Relaxed structures from a DFT study of C on Al's site next to Mg on Al's site in Al2O3 (R-3c)

They can include metastable forms, forms that only their symmetry keeps from distorting, and reference structures, such as a clean host or a free molecule. Many lattices were held, and may come from another functional. Learned potentials proposed many of the starting structures, and made any amorphous part.

A supercell with the defect (74 Al, 1 C, 1 Mg and 114 O atoms, charge +1, net moment 1 μB), relaxed in HSE06:
190
Lattice="4.7596 10.9917 -4.3321 7.1393 -9.6178 -4.3321 -11.8989 -1.374 -4.3321" pbc="T T T"
Al -0.011 -0.034 -11.101
Al -0.002 -2.764 -10.593
Al -2.39 1.371 -10.579
Al 2.373 1.386 -10.594
O -0.909 -4.168 -9.796
O -3.113 -2.886 -9.791
O -0.706 -1.269 -9.802
O -3.297 -0.003 -9.758
O 1.488 -0.014 -9.758
O -0.902 4.161 -9.769
O -3.093 5.399 -9.754
O -3.112 -5.391 -9.743
O 1.652 -2.871 -9.743
O 4.031 -1.269 -9.745
O 6.208 -0.004 -9.743
O -0.731 1.263 -9.727
O 4.022 1.262 -9.747
O -3.097 2.866 -9.738
O 1.65 2.878 -9.75
Al -4.761 -5.48 -8.903
Al 0.01 -5.512 -8.927
Al -2.41 -1.443 -8.851
Al 2.402 -1.403 -8.909
Al 7.132 -1.377 -8.901
Al -4.759 2.728 -8.89
Al 4.765 2.746 -8.904
Al 0 2.79 -8.89
Al -2.374 6.875 -8.916
Al -2.363 -4.136 -8.455
Al 0.111 -0.003 -8.503
Al -4.757 -8.228 -8.4
Al 2.383 -4.14 -8.433
Al -4.781 0 -8.446
Al 4.75 0 -8.411
Al 9.516 -0.003 -8.392
Al -2.364 4.132 -8.422
Al 2.397 4.116 -8.421
Al -4.751 8.237 -8.428
O -1.571 -0.076 -7.807
O -1.589 -2.688 -7.721
O -3.911 -1.382 -7.712
O -3.846 -9.62 -7.569
O -6.405 -8.351 -7.569
O -1.656 -8.357 -7.578
O 0.741 -6.778 -7.584
O -4.022 -6.732 -7.576
O -6.21 -5.464 -7.576
O -1.44 -5.506 -7.586
O 3.305 -5.496 -7.569
O 0.742 -4.268 -7.591
O -4.005 -4.19 -7.558
O 5.478 -4.217 -7.581
O -6.448 -2.631 -7.594
O 3.081 -2.643 -7.576
O 7.856 -2.639 -7.596
O 0.88 -1.377 -7.551
O 5.668 -1.379 -7.591
O 10.446 -1.383 -7.599
O -6.446 -0.123 -7.592
O 3.086 -0.12 -7.578
O 7.859 -0.113 -7.59
O -4.136 1.48 -7.593
O 0.741 1.489 -7.588
O 5.481 1.488 -7.597
O 10.246 1.492 -7.589
O 3.306 2.747 -7.583
O -6.241 2.76 -7.568
O -1.375 2.849 -7.605
O 8.062 2.752 -7.586
O -4.01 4.002 -7.569
O 0.774 4.045 -7.579
O 5.492 4.007 -7.588
O -6.399 5.607 -7.591
O -1.631 5.642 -7.603
O 3.131 5.613 -7.573
O -3.837 6.862 -7.587
O 0.954 6.912 -7.621
O -6.398 8.123 -7.605
O -1.687 8.146 -7.574
O -4.037 9.73 -7.586
Al -4.78 -2.662 -6.857
Al -0.056 -2.811 -6.847
Al 9.512 -2.749 -6.753
Mg -2.372 1.388 -6.786
Al -7.118 -6.861 -6.734
Al -2.374 -6.861 -6.743
Al 2.389 -6.881 -6.746
Al 4.744 -2.736 -6.744
Al -7.138 1.371 -6.749
Al 2.369 1.384 -6.738
Al 7.133 1.374 -6.742
Al -4.757 5.48 -6.746
Al 0.014 5.503 -6.747
Al 4.776 5.466 -6.71
Al -2.408 9.624 -6.716
Al -4.736 -5.456 -6.262
Al 0.011 -5.512 -6.271
Al -7.158 -1.37 -6.274
Al 2.341 -1.369 -6.255
Al 7.131 -1.37 -6.262
Al -4.744 2.719 -6.256
Al 4.754 2.739 -6.263
Al -9.512 2.752 -6.258
Al -0.02 2.753 -6.258
Al -2.384 6.864 -6.262
Al 7.154 6.856 -6.25
Al 2.376 -9.628 -6.222
Al 4.761 -5.48 -6.246
Al 2.396 6.871 -6.223
O 6.365 0.116 -5.465
O 4.028 -9.731 -5.404
O 1.657 -8.131 -5.425
O 6.41 -8.118 -5.397
O -0.917 -6.864 -5.412
O 3.838 -6.873 -5.423
O -3.081 -5.561 -5.418
O 1.651 -5.602 -5.415
O 6.409 -5.592 -5.394
O -0.724 -3.977 -5.418
O 4.015 -4.001 -5.417
O -5.401 -3.936 -5.411
O -8.057 -2.751 -5.424
O 1.358 -2.708 -5.408
O 6.206 -2.738 -5.411
O -3.033 -2.496 -5.369
O -10.251 -1.492 -5.421
O -5.465 -1.497 -5.419
O 3.998 -1.489 -5.423
C -2.391 -1.373 -5.399
O -1.093 -1.363 -5.415
O -3.03 -0.257 -5.367
O -7.87 0.103 -5.411
O 1.605 0.108 -5.407
O -5.667 1.337 -5.407
O -10.44 1.382 -5.4
O 3.811 1.371 -5.423
O -7.861 2.618 -5.414
O 1.64 2.639 -5.41
O 6.395 2.635 -5.436
O -5.476 4.218 -5.418
O -0.734 4.247 -5.41
O 4.028 4.228 -5.418
O -3.298 5.493 -5.418
O 1.458 5.506 -5.425
O 6.228 5.486 -5.407
O -0.722 6.768 -5.44
O 4.043 6.755 -5.414
O 1.656 8.356 -5.412
O 6.408 8.355 -5.441
O 3.839 9.623 -5.408
O -0.91 1.39 -5.339
O -3.141 2.597 -5.323
Al 4.759 -8.237 -4.558
Al 2.379 -4.126 -4.577
Al -9.521 -0.003 -4.571
Al 4.74 0 -4.594
Al -2.387 4.131 -4.571
Al 2.375 4.125 -4.574
Al 4.769 8.24 -4.568
Al -2.31 -4.164 -4.515
Al -4.832 -0.031 -4.513
Al 0.011 0.098 -4.494
Al 2.385 -6.865 -4.087
Al 4.744 -2.746 -4.102
Al -7.153 1.372 -4.094
Al 2.384 1.389 -4.087
Al -0.01 5.496 -4.092
Al 4.76 5.493 -4.077
Al 0.048 -2.822 -4.023
Al -4.839 -2.744 -4.031
Al -2.327 1.471 -4.025
O 3.125 -5.381 -3.25
O 3.084 -2.857 -3.269
O 0.681 -1.259 -3.288
O 3.274 -0.003 -3.255
O -4.008 1.216 -3.275
O 3.098 5.38 -3.261
O 0.94 -4.16 -3.236
O -1.614 -2.847 -3.234
O -4.044 -1.291 -3.225
O -6.227 -0.008 -3.237
O -1.477 0.028 -3.218
O 0.739 1.274 -3.208
O -1.626 2.904 -3.207
O 3.104 2.862 -3.245
O 0.921 4.129 -3.245
Al 2.365 -1.375 -2.417
Al 0.018 2.776 -2.37
Al -2.378 -1.368 -2.346
Al -0.009 0.017 -1.881
